Formula; Case; Functional; Remark; Infrared intensity (per cell, summed over both in-plane directions) [km/mol]
Q³ α-cristobalite SiO2(101) surface (4.9 SiOH nm⁻²); band of the O-H stretch of OH bonded to Si (one mode per cell) at the reacting site after the step Mg-O-H* + HfCl4 → Mg-O-HfCl3* + HCl (earlier: MgCp2 binds at O-H and loses Cp as CpH, then H2O replaces the grafted group's Cp with OH, releasing CpH), simulation cell of 1.6 nm²; GGA-PBEsol; "not checked against measurements; the product may have lower forms; rough, from few k-points"; 5.9